First-principles data

According to mBEEF, CoLaPt$_{3}$Rh [Imma] (remark: not the ground state) has a DOS within ~0.4 eV of E$_{F}$ of 0.760 states/eV per atom, a spin polarisation near the Fermi level of -12.94 % and a largest atomic spin magnetic moment of 2.130 μB.

According to HSE06+D3(BJ), C6H12AgN2O8 [P-1, no. 2] (+1.2% biaxial strain in the (001) plane) has a DOS within ~0.4 eV of E$_{F}$ of 0.096 states/eV per atom.

According to r2SCAN, Ba$_{2}$CoMg$_{4}$Pt [Pm] has a DOS within ~0.4 eV of E$_{F}$ of 0.578 states/eV per atom, a spin polarisation near the Fermi level of -6.81 % and a largest atomic spin magnetic moment of 1.811 μB.

At the HSE06 level, AsNaRh [P2$_{1}$3] shows a DOS within ~0.4 eV of E$_{F}$ of 0.471 states/eV per atom.

According to PBEsol, As$_{2}$FePdSr [F222] has a DOS within ~0.4 eV of E$_{F}$ of 0.579 states/eV per atom and a largest atomic spin magnetic moment of 2.265 μB.

At the HSE06 level, Mo$_{2}$O$_{8}$W [P$\bar{3}$m1] (under biaxial strain of +2% in the (001) plane) shows a DOS within ~0.4 eV of E$_{F}$ of 0.212 states/eV per atom.

According to PBEsol, CoFeNi$_{10}$Pd$_{4}$ [C2/m] (uniaxially strained by +1% along [010]) has a DOS within ~0.4 eV of E$_{F}$ of 1.287 states/eV per atom, a spin polarisation near the Fermi level of -52.33 %, a largest atomic spin magnetic moment of 2.735 μB, an elastic strain energy of 0.797 meV per atom and a σ$_{uniaxial}$ (tensile > 0) of 2.148 GPa.

At the r2SCAN level, Ca$_{5}$Ir$_{3}$S$_{12}$ [P$\bar{6}$2m] (uniaxially strained by -0.8% along [1$\bar{1}$00]) shows a DOS within ~0.4 eV of E$_{F}$ of 0.641 states/eV per atom, an elastic strain energy of 0.082 meV per atom and a σ$_{uniaxial}$ (tensile > 0) of -0.218 GPa.

At the EV93 level, FeMn$_{8}$RuTi$_{10}$ [I4/mmm] shows a DOS within ~0.4 eV of E$_{F}$ of 0.898 states/eV per atom, a spin polarisation near the Fermi level of -51.41 % and a largest atomic spin magnetic moment of 1.182 μB.

At the SOGGA level, MnNi$_{2}$PtW$_{2}$ [P4mm] (under biaxial strain of +1.6% in the (100) plane) shows a DOS within ~0.4 eV of E$_{F}$ of 0.916 states/eV per atom and a largest atomic spin magnetic moment of 2.781 μB.

At the LDA level, ordered MoCoSi$_{0.25}$Ge$_{0.75}$ [P$\bar{4}$3m] shows a DOS within ~0.4 eV of E$_{F}$ of 1.197 states/eV per atom, a spin polarisation near the Fermi level of 22.73 % and a largest atomic spin magnetic moment of 0.750 μB.

At the LDA level, C$_{4}$Cr$_{5}$Nb$_{3}$ [P4mm] (NM calculation) shows a DOS within ~0.4 eV of E$_{F}$ of 0.714 states/eV per atom.

At the BEEF-vdW level, B$_{4}$Co$_{3}$Fe$_{4}$Pd [Amm2] (under +5.4% shear between [100] and [010]) shows a DOS within ~0.4 eV of E$_{F}$ of 0.842 states/eV per atom, a spin polarisation near the Fermi level of -37.03 % and a largest atomic spin magnetic moment of 1.990 μB.

According to r2SCAN+D3(BJ)-ATM, Y2Ag2MgGa2 [P-1] (P-1 order) has a DOS within ~0.4 eV of E$_{F}$ of 0.508 states/eV per atom.

According to PBEsol, AlAs$_{4}$In$_{6}$P$_{3}$ [R3m] (at 3 GPa) has a DOS within ~0.4 eV of E$_{F}$ of 0.419 states/eV per atom.

At the PBEsol level, S$_{2}$Se$_{2}$Te$_{3}$Zn$_{7}$ [C2/m] shows a DOS within ~0.4 eV of E$_{F}$ of 0.232 states/eV per atom.